When tetragonal BaPtSn3 (I4mm) is calculated with TM, the electronic density of states near the Fermi level (within about 0.4 eV) is 0.347 states/eV per atom.
We ran vdW-DF-C09 on nickel at the platinum position (NiPt) (next to 1 Al, 2 Ge, 4 Pt and 4 Sc) in orthorhombic Sc2Pt4AlGe (Amm2) (1 out of 12) and found that its electronic density of states near the Fermi level (within about 0.4 eV) is 0.339 states/eV per atom.
When Zr substituting for Sr (site 1 of 2) in Sr2IrZn (R3m) (1 in 14) is calculated with HSE06, the electronic density of states near the Fermi level (within about 0.4 eV) is 0.513 states/eV per atom.
We ran HSE06 on a neutral silver monovacancy (VAg) (8-fold site) in tetragonal SrAg4 (I4/mmm) (cell size N_atoms = 25) and found that its electronic density of states near the Fermi level (within about 0.4 eV) is 0.299 states/eV per atom.